Calculated properties

the reactant complex of the gas-phase reaction MoF6 + Si(NH2)(OSiH3)3 → Mo(NH2)F5 + SiF(OSiH3)3, singlet; second reactant: a molecular model of an amino group on oxide; surface modeled: silicon oxynitride / ωB97X-D3(BJ) / S_rel (298 K, 1 bar, separated reactants as zero): -195.0 J/(mol K) / Σq_Hirshfeld (atoms of reactant 1): -0.16 e
Si dangling bond (backed by three C) with added SH near the interface of SiO2 on the polar faces of 4H-SiC, at a depth of 0.8 Å in 4H-SiC, measured from interface 1 between its Si face (0001) and SiO2 / HISS (remark: one site in one model; a lower structure may be missing; the passivant also bonds to other atoms; the same calculation in HSE06 missed its lab check) / position of the +1/0 charge transition level relative to the valence-band maximum of 4H-SiC: 0.49 eV
Al-Nb co-doped Pbcn Hf0.5Zr0.5O2 (12.5 cat.% Al, 12.5 cat.% Nb), fully relaxed Hf12Zr12Al4Nb4O64 supercell, one special quasi-random structure / DFT (PBEsol) (remark: not checked against measurements) / energy relative to the polar o-phase (Pca2_1): 15.8 meV per formula unit
OH-terminated 4H-SiC(0001) (one OH per surface Si atom), etch step (*C)3Si(OH) + H2O(g) → (*C)2Si(OH)2 + *CH (H2O breaking the Si-C back bond), supercell cross-section 0.98 nm² / rev-vdW-DF2//r²SCAN+rVV10 (remark: r2SCAN+rVV10 missed its lab check on barriers; a higher saddle may lie on the way; on the hexagonally stacked one of this polytype's two terraces; the saddle covers only a later part of the step) / activation barrier relative to the adsorbed reactants: 3.45 eV / TS energy relative to isolated reactants: 3.01 eV
gas-phase dissociative electron attachment e⁻ + Mo(EtCp)(CO)2 → Mo(EtCp)(CO)⁻ + CO / PBE0-D3(BJ)//ωB97X-D3(BJ) (remark: not checked against measurements; a ground state's spin is unsure) / thermochemical threshold at 0 K: 1.45 eV
thermal ALD of Rh on Rh(111) from Rh(acetylacetonate)(CO)2, followed by (CH3)2NNH2, doses: 10 Pa for 2 s then 100 Pa for 10 s, with 5 s purges, acac: acetylacetonate / a mean-field microkinetic model on RPBE//rev-vdW-DF2 (worse than guessing on published processes) (remark: this model missed its lab check; the model has no sink for the precursor's carbon, so any that stays limits growth; no growth of Rh, with solid C favoured; that may be false, as this functional puts deposition too far uphill; not yet steady) / net growth per cycle (GPC) of Rh at 100 °C: 0.00 atoms/nm²
gas-phase DEA reaction VOCl2 + e⁻ → VCl2⁻ + O / PBE0-D3(BJ)//ωB97X-D3(BJ) (remark: not checked against measurements) / thermochemical threshold at 0 K: 3.89 eV
an interstitial O2 molecule in amorphous In-Ga-Zn oxide (In:Ga:Zn = 3:1:1), at a site beside a void where it rests at charge 0 as a triplet O2 molecule, with O bonded to In at 2.59 Å, and O bonded to no metal, Fermi level at the conduction band minimum, against O2 gas / hybrid DFT (HSE06) (remark: a learned potential made the glass; not checked against measurements, and a related check on crystals missed; without dispersion; one site in one model) / formation energy of the defect in the 0 charge state: 1.24 eV
reaction CHFClI(g) + e⁻ → CHFCl⁺(g) + I(g) + 2e⁻ / B2GP-PLYP-D3(BJ)//ωB97X-D3(BJ) (remark: this method's mean absolute error is over its lab check's limit) / thermochemical threshold at 0 K: 10.41 eV
ionizing collision of an electron with a free Si(SiCl3)Cl2 molecule producing Si(SiCl3)Cl + Cl⁺ + 2e / PBE0-D3(BJ)//ωB97X-D3(BJ) (remark: not checked against measurements) / thermochemical threshold at 0 K: 16.58 eV
the gas-phase ligand exchange Ir(CH2CHCH2)(CO)3 + BH3 → IrH(CO)3 + BH2CH2CHCH2 / PBE0-D3(BJ)//ωB97X-D3(BJ) (remark: not checked against measurements) / ΔH of reaction at 298 K: -9.3 kJ mol⁻¹
splitting of CH3CH(C)NC(CH3)N* into co-products CH3C(N)N* and CH3CHC* on the (0001) face of cobalt / rev-vdW-DF2 (remark: not checked against measurements) / surface reaction energy ΔE, each adsorbate in its own cell: -0.18 eV
Dy2O3 (dysprosium(III) oxide) (Ia-3), C(i), best-case growth conditions for incorporation, μ_C = 0 eV with the elemental standard state as zero / r²SCAN with HSE06 band edges (remark: a lower state may be missing; the guest's 4f shell is frozen; not checked against measurements) / formation energy at the VBM for charge state +2: -1.23 eV / formation energy at the VBM for charge state +1: 1.77 eV / formation energy at the VBM for charge state 0: 5.20 eV / formation energy at the VBM for charge state -1: 8.78 eV / formation energy at the VBM for charge state -2: 13.39 eV
reaction Mo((CH3)3CN)2(N(CH3)2)* → Mo((CH3)3CN)2* + N(CH3)2* on Si-terminated Mo3Si(110) / harmonic transition-state theory on rev-vdW-DF2 (remark: this method missed its lab check on barriers) / log10 k_fwd (s⁻¹) at 200 °C: 7.8 / log10 k_fwd (s⁻¹) at 300 °C: 8.6 / log10 k_fwd (s⁻¹) at 400 °C: 9.2 / log10 of the site-normalized backward rate constant in s⁻¹ at unit coverages, 300 °C: 3.1
the gas-phase oxidative addition Ru(PhEt) + H2O → RuH(PhEt)(OH), PhEt: ethylbenzene / ωB97M-V//ωB97X-D3(BJ) (ωB97X-V for some structures) / Eckart tunneling correction factor for the highest transition state on the singlet pathway at 100 °C: 2.4 / Eckart tunneling correction factor for the highest transition state on the singlet pathway at 200 °C: 1.7 / Eckart tunneling correction factor for the highest transition state on the singlet pathway at 300 °C: 1.4 / Eckart tunneling correction factor for the highest transition state on the singlet pathway at 400 °C: 1.3
oxygen vacancy (V_O) close to the interface between amorphous ZrO2 and amorphous Al2O3, site in the amorphous ZrO2 film, 5.4 Å off interface 1, CN = 3 (Zr) / HISS (remark: one site in one model; a lower structure may be missing; the same calculation in HSE06 missed its lab check) / effective U for charge state +1: -0.27 eV